Simulation summary

At the r²SCAN0 level, an Au_Zr center in scheelite-type ZrSiO4 (25% Au) shows a calculated width of the largest electronic gap close to E_F of 3.327 eV, a calculated energy of the lowest unoccupied state relative to the highest occupied state of 2.298 eV, a net magnetic moment of the simulation cell (spin only) of 1 Bohr magnetons and a largest local magnetic moment (spin contribution) of 0.421 Bohr magnetons. In experiments on undoped ZrSiO4 (body-centred tetragonal, I41/amd), the band gap is 6.5 eV (approximate experimental value). According to LDA, Sc4TiIn5 (space group P4/mmm) has a DOS near E_F (about ±0.2 eV) of 1.062 states/eV per atom and a largest local magnetic moment (spin contribution) of 0.003 Bohr magnetons. At the PBEsol+SOC level, NpOSe (space group P4/nmm) (remark: doubtful) shows a DOS near E_F (about ±0.4 eV) of 1.457 states/eV per atom. According to HSE06, a neutral V_S center in Ga2SSe2 (space group Cc, No. 9) (30-atom cell, from the pure elements) has a defect formation energy of 1.66 eV. According to optB88-vdW, an In_Ag center (site 1 of 2) in AuAg2Sn (space group I-4m2, No. 119) (1 in 16) has a DOS near E_F (about ±0.4 eV) of 0.343 states/eV per atom. At the r2SCAN level, BeH2(110) (space group I-42d, No. 122) (11.1 Å film) shows a calculated bandgap of 4.56 eV. At the r²SCAN+SOC level, a Te_Sb center in ordered AlAs0.5Sb0.5 (space group R-3m, No. 166) (1 in 13) shows a DOS near E_F (about ±0.4 eV) of 0.323 states/eV per atom. At the OFR2 level, a neutral H_i center in YNi4Cu8 (space group C2/m, No. 12) (26-atom cell) shows a DOS near E_F (about ±0.4 eV) of 0.581 states/eV per atom. At the SCAN+rVV10 level, Al2InSi3C3N3 (space group P31m, No. 157) shows a ΔH_f of -0.75 eV/atom. At the HISS level, MoAl4(101) (space group I4/m, No. 87) (12.4 Å film) (remark: doubtful: it includes the strain energy of another functional's geometry) shows a surface energy of 1.80 J m⁻². At the mBJ level, Ge2Mg2SeS2Te (space group Cm, No. 8) shows a hole conductivity effective mass (directional harmonic mean) of 0.327 m₀ and a median ħω of optical transitions of 3.592 eV. At the PBEsol level, BaRu2Ge2(100) (space group Fddd, No. 70) (7.9 Å film) shows a calculated bandgap of 0.00 eV. At the PET-MAD-S 1.6+D3(BJ) (machine-learned potential) level, La2WN4(001) (space group Fddd, No. 70) (9.8 Å film) shows a surface energy of 1.26 J m⁻². At the r²SCAN+D3(BJ) level, AuInTe2 (space group Pccm, No. 49) shows a hole conductivity effective mass (directional harmonic mean) of 0.395 m₀. According to r2SCAN, Zr2TiPt4Si4 (space group Immm, No. 71) has a bulk modulus K of 195 GPa. At the PBEsol level, Ba2AgPd3Zn4 (space group C222, No. 21) shows a bulk modulus K of 63 GPa. According to r2SCAN, Cu6Ru6NbIr3 (space group P3m1) has a crystallographic density D_x of 12.82 g/cm³, an average nearest-neighbor distance ⟨d_NN⟩ of 2.579 Å, a lattice constant a of 5.403 Å, a length of lattice vector c of 8.490 Å, a mean interatomic distance between iridium and its 12 nearest neighbouring atoms of 2.678 Å and a mean interatomic distance between niobium and its 12 nearest neighbouring atoms of 2.686 Å. At the HSE06 level, F substituting for O (2-fold site) in NiZnGeO4 (space group Cmcm) (1 in 16) (remark: not the ground state; doubtful: the moment doesn't fit the electron count, so bands are partly filled on this k-mesh) shows a calculated width of the largest electronic gap close to E_F of 2.803 eV, a calculated energy of the lowest unoccupied state relative to the highest occupied state of 0.000 eV, a net magnetic moment of the simulation cell (spin only) of 7.25 Bohr magnetons and a largest local magnetic moment (spin contribution) of 1.737 Bohr magnetons. According to r2SCAN, a neutral V_Nb center in TiNb2Sb (space group P42/mmc, No. 131) (32-atom cell) has an average outward breathing displacement of the defect's nearest neighbours of 0.016 Å and a maximum atomic displacement in the host lattice of 0.094 Å. At the PBEsol level, MnFe2Pt (space group I4/mmm, No. 139) (remark: not the ground state) shows a net magnetic moment μ of 2.16 μB per atom. According to SCAN+rVV10, UCoP2 (space group P4/nmm, No. 129) has a calculated bandgap of 0.00 eV. At the HSE06 level, a N_O center (site 1 of 2) in LiGaMn2O6 (space group R3, No. 146) (8.33% N) (remark: doubtful) shows a calculated width of the largest electronic gap close to E_F of 2.020 eV, a calculated energy of the lowest unoccupied state relative to the highest occupied state of 2.020 eV, a net magnetic moment of the simulation cell (spin only) of 11 Bohr magnetons and a largest local magnetic moment (spin contribution) of 3.020 Bohr magnetons. At the HSE06 level, the (10-10) surface of Ta4Nb5 (space group P-3m1) (12.0 Å film) shows a DOS near E_F (about ±0.2 eV) of 1.026 states/eV per atom. At the PET-OMAD-S (machine-learned potential) level, ordered Ta0.5Nb0.5C (space group R3m, No. 160) shows a bulk modulus K of 293 GPa. At the HSE06 level, an isolated sheet of Mn2GeBr6 (space group C2/m, No. 12) (2 layers) shows a conduction band minimum below the vacuum level of 3.08 eV. According to HSE06, a Ge_Sn center in tetragonal SnO (1 in 16) has a DOS near E_F (about ±0.4 eV) of 0.020 states/eV per atom. According to HISS, rutile MoO2(110) (space group P42/mnm, No. 136) (9.8 Å film) has a net magnetic moment μ of 0.67 μB per atom. According to SOGGA, Y6RuRh5(010) (space group Cmmm, No. 65) (7.2 Å film) (remark: doubtful: it includes the strain energy of another functional's geometry) has a surface energy of 1.60 J m⁻². At the r²SCAN+rVV10 level, CrRu3(100) (space group Imm2, No. 44) (5.3 Å film) (remark: doubtful: it includes the strain energy of another functional's geometry) shows a surface energy of 3.66 J m⁻². According to PBEsol, a neutral C_i center in Nb3Zn (space group Pm-3n, No. 223) (32-atom cell, Zn-rich) has a defect formation energy of 0.66 eV. At the HSE06 level, Y3RhNi(010) (space group P21/m, No. 11) (7.9 Å film) shows a calculated bandgap of 0.00 eV. At the PET-OMat-S (machine-learned potential) level, Au3TaSe3S (space group R3m, No. 160) shows a G_Hill of 13.56 GPa, a modulus of elasticity (Hill average) of 34.97 GPa, an ω_max(Γ) of the simulation cell of 353.8 cm^-1, an E_mix (ref. Au3TaSe4 and Au3TaS4, both P-43m) of -0.001 meV/atom, a Poisson's ratio (Hill) of 0.289 and a longitudinal wave velocity of the polycrystalline aggregate of 2.485 km/s.